First-principles data

With r²SCAN, we obtain for beta-BaCu$_2$S$_2$ a bulk elastic modulus of 73 GPa.

Calculations on Zn3MnS4 in I-42m with HSE yield a calculated energy band gap of 3.28 eV.

With r²SCAN, we obtain for the (110) Sn$_5$Se$_6$ surface in C2/m a VBM depth below vacuum of 4.89 eV.

Calculations on Ba5Hg in C2/m with r²SCAN yield a theoretical density of 4.29 g/cm^3, an energy of cohesion of 1.99 eV/atom and a DOS(E$_F$) of 0.91 per eV per atom.

With PBEsol+DMFT at 600 K with U = 13 eV, we obtain for O'3-sodium nickel oxide (u: 13.0, double counting: following, bands: pbesol, kelvin: 600) a magnetic-ion share of the DMFT DOS at the gap edge where that share is smaller (0 if gapless or if a wide band sets the gap) of 0.00 %.

With r²SCAN, we obtain for rubidium trimolybdate in C2/c a theoretical density of 3.88 g/cm^3, an energy relative to competing phases of -6 meV/atom and an energy of cohesion of 5.33 eV/atom.

With HSE06 with spin-orbit coupling, we obtain for Rb$_2$SnAs$_2$Se$_6$ in P$\bar{3}$ a calculated energy band gap of 1.17 eV.

Calculations on ordered Zr$_{1.5}$Ti$_{0.5}$Cu in P4mm with r²SCAN yield a net spin moment of 0.00 μB/atom.

Calculations on LiAsTeO$_6$ in P312 with HSE yield a calculated smallest valence-to-conduction band separation at the same k-point of 4.97 eV.

Calculations on C$_4$O$_2$S$_4$ in P2$_1$/c with HSE yield a calculated smallest valence-to-conduction band separation at the same k-point of 3.46 eV.

With ab initio molecular dynamics (r²SCAN, at a learned potential's melting point), we obtain for ZrMoN in P4/nmm (temperature: melting, phases: both) (remark: with its light atoms made heavier) an atom-averaged self-diffusivity of the melt at the predicted melting point from first-principles molecular dynamics of 3.1 10⁻⁵ cm²/s.

With r²SCAN+rVV10, we obtain for the (10$\bar{1}$) Sb$_6$O$_{13}$ surface in Cm (remark: may be polar) a specific surface energy of 1.14 J/m2.

With HSE, we obtain for barium orthoborate in R$\bar{3}$c a calculated smallest valence-to-conduction band separation at the same k-point of 6.07 eV.

With r²SCAN, we obtain for the (101) YAsTe surface in Pnma a specific surface energy of 0.66 J/m2.

With r²SCAN+rVV10, we obtain for actinium nitride in P6$_3$mc a net spin moment of 0.00 μB/atom.

Calculations on K2AuBi in Cmcm with r²SCAN yield a theoretical density of 5.67 g/cm^3, an energy relative to competing phases of -30 meV/atom and an energy of cohesion of 2.37 eV/atom.

Calculations on NbV$_3$O$_8$ in P2/m with r²SCAN+U yield a V/N of 10.5 Å^3/atom.

Calculations on AgGaMo2O8 in No. 15 with r²SCAN yield a net spin moment of 0.00 μB/atom.

Calculations on ordered YTe$_{0.5}$S$_{0.5}$ in R3m with HSE yield a Heyd–Scuseria–Ernzerhof (HSE06) bulk modulus B of 80.5 GPa, a shear modulus calculated with the HSE06 hybrid functional of 50 GPa and a Young's modulus E from the HSE06 hybrid functional of 125 GPa.

Calculations on MgMnGe in P4/nmm with the RPA on a reaction (on r²SCAN's orbitals, with some energies from r²SCAN) (remark: with the correction of another form of a product) yield a −ΔE$_{RPA}$ for N$_2$ uptake of 2.88 eV per molecule.

Calculations on ordered Mg$_{0.4}$Cd$_{0.6}$Te$_{0.2}$S$_{0.8}$ in I$\bar{4}$m2 with r²SCAN yield an elastic shear modulus of 17 GPa and a Young's modulus E of 46 GPa.

Calculations on SrLaPt$_8$B$_2$ in P6/mmm with r²SCAN yield a net spin moment of 0.00 μB/atom.

With HSE, we obtain for BeAl$_2$SiN$_4$ in I$\bar{4}$2m a calculated smallest valence-to-conduction band separation at the same k-point of 4.69 eV.

With r²SCAN, we obtain for CsK$_2$Au$_7$ in Cmmm a net spin moment of 0.00 μB/atom.

Calculations on NaMn$_{16}$O$_{32}$ in Pm with r²SCAN+U yield a calculated energy band gap of 0.24 eV.

Calculations on YPd$_4$Al$_8$ in I4/mmm with r²SCAN yield a bulk elastic modulus of 133 GPa.

With HSE, we obtain for K$_2$SrCd$_2$O$_4$ in C2/m a calculated smallest valence-to-conduction band separation at the same k-point of 2.73 eV.

With r²SCAN+U, we obtain for Ba$_3$CrO$_5$ in I4/mcm a calculated smallest valence-to-conduction band separation at the same k-point of 1.78 eV and a calculated fundamental gap including spin–orbit effects of 1.78 eV.

With r²SCAN, we obtain for CaAg$_2$Se$_2$ in P$\bar{3}$m1 a net spin moment of 0.00 μB/atom.

With r²SCAN, we obtain for the (102) Ba$_3$AlF$_9$ surface in Pnma a specific surface energy of 0.52 J/m2.

With HSE, we obtain for Ba$_3$In(BO$_3$)$_3$ in R$\bar{3}$ a calculated energy band gap of 5.46 eV.

With r²SCAN+rVV10, we obtain for Ba$_2$(O$_2$)F$_2$ in C2/m an elastic shear modulus of 31 GPa and a Young's modulus E of 81 GPa.